First-principles data

| Crystal | Symmetry | System | Theory | Quadrupole coupling constant C_Q(²⁷Al) [MHz] | Atomic spin population (Voronoi partitioning) [electrons] |
|---|---|---|---|---|---|
| wurtzite AlN | P63mc | Sc on Al's site next to a vacancy of Al, charge 0, spin 3/2, about Cs symmetry, nucleus: Al with 4 N at 1.88 to 1.89 Å, 1.89 Å from the atom with the most spin, mean of 2 alike | r2SCAN on HSE06 geometries | 3.01 | 0.002 |